Calculated properties

| Formula | Symmetry | Case | Theory | γ_surf [J m-2] |
|---|---|---|---|---|
| ordered CoGe0.5Si0.5 | P2_1 | (100) slab, without spin polarization | r²SCAN | 1.6 |
| thortveitite-type Sc2Si2O7 | - | (111) slab | r²SCAN | 1.2 |